We ran r²SCAN+rVV10 on the etch step (*Si)2(*SiH)SiF + HF(g) → (*Si)(*SiH)SiF2 + *SiH (HF breaking the Si-Si back bond; doped with As; As in place of a subsurface Si, two bonds from the site) on (100) silicon with a 2×1 dimer reconstruction and every dimer atom singly H-terminated (simulation box with 1.18 nm² in-plane area) (remark: a state is metallic, and so sensitive to the k-mesh; for very heavy doping, and the dopant's effect is uncertain by about 0.1 eV) and found that its change in the cell's outward dipole (with the products adsorbed, from the surface before the step) is -0.06 e Å. When the etch step (*Ge)2GeF2 + HF(g) → (*Ge)GeF3 + *GeH (HF breaking the Ge-Ge back bond; once the site has reacted with 1 F2) on (100) germanium with a 2×1 dimer reconstruction and every dimer atom singly F-terminated (simulation box with 1.28 nm² in-plane area) is calculated with r²SCAN+rVV10, the change in the cell's outward dipole (at the transition state, from the surface before the step) is 0.21 e Å, the Hirshfeld charge of the reacting F atom (at the transition state) is -0.09 e, the Hirshfeld charge of the reacting H atom (at the transition state) is 0.18 e and the change in the cell's outward dipole (with the products adsorbed, from the surface before the step) is -0.04 e Å. When the etch step (*O)2SiF2 + CH2F2(g) → (*O)SiF3 + *OCH2F (CH2F2 breaking the Si-O back bond; once the site has reacted with 1 HF) on amorphous SiO2 surface bearing 4.1 OH per square nanometer (Si site, starting coordination 2 F (1.57, 1.58 Å) + 2 O (1.60, 1.61 Å), rupture of the 1.61 Å bond, lateral cell area 1.45 nm²) is calculated with r²SCAN+rVV10 (remark: one patch of a glass that a learned potential made; one site of one small amorphous model; the surface is metastable, as it has a lower form), the change in the cell's outward dipole (with the products adsorbed, from the surface before the step) is -0.04 e Å. We ran r²SCAN+rVV10 on the reaction GaH(g) → GaH* (adsorption of a growth species) on H-covered AlN(000-1) (H on three top atoms in four, 1.00 nm² cell) and found that its change in the cell's outward dipole (with the molecule adsorbed, from the slab before adsorption) is -0.65 e Å. We ran r²SCAN+rVV10 on the etch step *Zn + *OH + HBr(g) → *Zn-Br + H2O(g) (HBr turning OH into H2O) on hydroxylated wurtzite ZnO(0001), with 5.6 bridging OH per nm² (simulation box with 1.08 nm² in-plane area) (remark: the polar slab has an unscreened field) and found that its change in the cell's outward dipole (after the step, with any gaseous product gone, from the surface before the step) is -0.59 e Å. We ran r²SCAN+rVV10 on the reaction SnH3* + H* → SnH2* + H2(g) (elimination from an adsorbed fragment; the group's H leaves with the other site's H) at the two atoms of one dimer (Ge-SnH3 and Ge-H) on otherwise H-covered Si(001)-2×1 (2.36 nm² cell) and found that its change in the cell's outward dipole (at the transition state, from the surface before the step) is 0.39 e Å, its Hirshfeld charge of the reacting Ge atom (at the transition state) is -0.05 e and its Hirshfeld charge of the reacting Sn atom (at the transition state) is 0.43 e. We ran r²SCAN+rVV10 on the etch step (*N)2(*NH)SiCl + H2O(g) → (*N)2(*NH)Si(OH) + HCl(g) (H2O replacing Cl) on β-Si3N4(0001) with 6.0 Cl and 6.0 NH per nm² (1.50 nm² cell) and found that its change in the cell's outward dipole (at the transition state, from the surface before the step) is 0.05 e Å and its change in the cell's outward dipole (after the step, with any gaseous product gone, from the surface before the step) is 0.03 e Å.